r2SCAN+rVV10//rev-vdW-DF2 run on the reaction Al(CH3)(Cp)* → Al(Cp)* + CH3* on Al/Co-terminated CoAl(110) (remark: this method puts whole depositions too far uphill; the slab's lower magnetic state isn't used) finished: reaction energy (each species adsorbed separately) = 0.34 eV
optB88-vdW//r2SCAN+rVV10 run on amorphous SiO2 surface with an OH density of 4.1 nm⁻², reaction O-H* + SiH3(nBu) → O-SiH2(nBu)* + H2 (SiH3(nBu) = butylsilane), 1.45 nm² cell (remark: not checked against measurements; one patch of a glass that a learned potential made; the slab has a lower form) finished: reaction energy (from the separated reactants to the adsorbed products) = -1.68 eV, reaction energy (from the separated reactants to the separated products) = -1.63 eV, desorption energy of the gaseous product = 0.05 eV
RPBE//rev-vdW-DF2 run on breakdown of RuH(PF2)2(PF3)2 already adsorbed on ruthenium (0001) into RuH(PF2)(PF3)2* and PF2* (remark: this method puts whole depositions too far uphill; a bond is so stretched that an adsorbate may be little more than its pieces) finished: reaction energy (each species adsorbed separately) = -0.36 eV
r2SCAN+rVV10//rev-vdW-DF2 run on surface reaction CH3OH_ads → CH2OH_ads + H_ads on single-crystal Rh(211) (remark: not checked against measurements; the slab's lower magnetic state isn't used) finished: reaction energy (each species adsorbed separately) = -0.45 eV